DFT results

orthorhombic CuAsSe (Pnma) | r2SCAN meta-GGA | elastic shear modulus 27 GPa | Young's modulus 72 GPa
ramsdellite-type TiO₂(101) | r2SCAN+U | surface energy γ 0.68 J m-2 [experiment: TiO2 (rutile, P42/mnm): mean surface energy 2.2 J/m² (surface enthalpy)]
trigonal W₅B₁₈P (P3m1) | r2SCAN meta-GGA | heat of formation -0.04 eV/atom
Tb2Hf2O7 (Fd-3m) | r2SCAN meta-GGA | volume 13.1 Å³/atom
trigonal Ho₂AuIn₃ intermetallic (P3m1) | r2SCAN meta-GGA | elastic shear modulus 43 GPa | Young's modulus 109 GPa
monoclinic titanium tin oxide Ti₃SnO₈(201) (P2/m) | r2SCAN meta-GGA | r2SCAN E_ads(H₂, molecular) -0.18 eV
cubic zirconium iron nitride Zr₄Fe₂N (Fd-3m) | r2SCAN meta-GGA | magnetic moment per atom 0.00 μB per atom
tetragonal strontium tantalum oxide Sr₄Ta₃O₁₀ (I4/mmm) | r2SCAN+rVV10 | volume 13.6 Å³/atom